Simulation summary

We ran r²SCAN shifted to the HSE06 gap on BaPu2F8 in P-1 and found that its refractive index at 589 nm for light polarized at 47° to b is 1.60, its refractive index (589 nm, 23° from c) is 1.61 and its index of refraction at 589 nm along a principal axis tilted 6° from a is 1.63.
We ran r²SCAN+rVV10 shifted to the HSE06 gap on orthorhombic Cs2LiAlBi2 in Ibam, orthorhombic and found that its refractive index na at 589 nm is 3.63, its refractive index n along [010] at λ = 589 nm is 3.53 and its refractive index nc at 589 nm is 3.86.
When monoclinic Bi2SbS4Br in C2/m, monoclinic is calculated with r²SCAN shifted to the HSE06 gap with spin–orbit coupling, the refractive index n along [010] at λ = 589 nm is 4.26, the refractive index (589 nm, 47° from c) is 4.22 and the index of refraction at 589 nm along a principal axis tilted 24° from a is 4.51.
We ran r²SCAN+rVV10 shifted to the HSE06 gap on triclinic C2H20CuLi2N6O22P6 in P-1, triclinic and found that its index of refraction at 589 nm along a principal axis tilted 28° from a is 1.47, its refractive index (589 nm, 15° from c) is 1.54 and its refractive index at 589 nm for light polarized at 25° to b is 1.55.